First-principles data

Task: estimate the LAK on r2SCAN geometries result for Ge (Fd-3m) doped with 1.56 at.% substitutional Te (6.8×10²⁰ cm⁻³) (neutral dopants in a periodic supercell, undoped r2SCAN lattice parameters, without SOC, CBM taken at L) (remark: not checked against measurements).
Answer: percentage contribution of tellurium to the conduction band minimum (CBM) 3.0 % and difference in conduction band edge energy between spin channels (minority minus majority) 0.009 eV